First-principles data

At the r2SCAN meta-GGA level, CoNi4Zn2Si8 (I-4m2) shows a bulk modulus B0 of 165 GPa.

According to r2SCAN meta-GGA, Na2PdC2 (P-3m1) has a bulk modulus B0 of 49 GPa.